Tl₂Rh₂SnS₆ (thallium rhodium tin sulfide) [P-31m] by DFT (r2SCAN) => band centre from the valence band top (filled shells, Sn 5s) -7.59 eV, electrons per atom (filled shells, Sn 5p) 1.9, electrons per atom (filled shells, S 3p) 4.5, band centre from the valence band top (filled shells, S 3p) -2.97 eV
RbCeSn₂Br₈ (rubidium cerium tin bromide) [P-1] by r²SCAN+U => band centre from the valence band top (filled shells, Sn 5s) -5.07 eV, electrons per atom (filled shells, Sn 5p) 1.4, electrons per atom (filled shells, Br 4p) 5.4, band centre from the valence band top (filled shells, Br 4p) -2.12 eV
TlMnRhSe₃ (thallium manganese rhodium selenide) [Cmcm] by DFT (r2SCAN) => band centre from the valence band top (filled shells, Rh 4d) -2.47 eV, electrons per atom (filled shells, Se 4p) 4.5, band centre from the valence band top (filled shells, Se 4p) -3.24 eV
Cl2 I1 Lu1 [C2/m] by r²SCAN+rVV10 => band centre from the valence band top (filled shells, Cl 3p) -2.49 eV
Cs₃PbIn₃Br₈ (cesium lead indium bromide) [R-3m] by r²SCAN+rVV10 => band centre from the valence band top (filled shells, In 5s) -2.19 eV, electrons per atom (filled shells, In 5p) 0.8, electrons per atom (filled shells, Br 4p) 5.5, band centre from the valence band top (filled shells, Br 4p) -2.05 eV
AsPoBr [P3m1] by r²SCAN+rVV10 => band centre from the valence band top (filled shells, Br 4p) -2.79 eV
La1 P3 Si1 [Pna2₁] by DFT (r2SCAN) => band centre from the valence band top (filled shells, P 3p) -2.87 eV
Cs1 Cu1 P1 S3 [P2₁/c] by r²SCAN+rVV10 => band centre from the valence band top (filled shells, S 3p) -3.10 eV
BaPdHfSe3 [Cmcm] by DFT (r2SCAN) => band centre from the valence band top (filled shells, Se 4p) -3.97 eV
BiInSn₂Te₅ (bismuth indium tin telluride) [Cmc2₁] by r²SCAN+rVV10 => band centre from the valence band top (filled shells, Te 5p) -2.15 eV
Cs2AgTaSe4 [Fddd] by r²SCAN+rVV10 => band centre from the valence band top (filled shells, Se 4p) -1.88 eV
KCeTe₄ (potassium cerium telluride) [P4/nbm] by r²SCAN+rVV10 => band centre from the valence band top (filled shells, Te 5s) -11.03 eV, electrons per atom (filled shells, Te 5p) 4.4, band centre from the valence band top (filled shells, Te 5p) -2.57 eV